Computed values

Compound, System, Theory, Remark, "max. cavity radius r_max (to nearest nucleus, ε = 18%) [Å]", Largest in-plane relative displacement of adjacent atoms at 18% strain [Å]
the Σ5 (310)[001] symmetric tilt grain boundary in fcc Ir, "pulled along its normal at 0 K with the lateral lattice held, 44-site bicrystal 3.9 Å across at its narrowest with boundaries 14 Å apart, 450 eV cutoff, strain counted from the clean bicrystal's length", DFT-r2SCAN, not fully relaxed, 3.2, 3.4
Cd substituting for Ti at the (11-21)[1-100] symmetric tilt grain boundary in hcp Ti, "one Cd atom per 0.25 nm² of boundary, pulled along its normal at 0 K with the lateral lattice held, 36-site bicrystal 5.1 Å across at its narrowest with boundaries 13 Å apart, strain counted from the clean bicrystal's length", DFT-r2SCAN, "a lower structure of the boundary may exist; the cell's two boundaries interact; the boundary hardly binds this guest, so it's unlikely to reach this coverage; not fully relaxed", 2.9, 1.4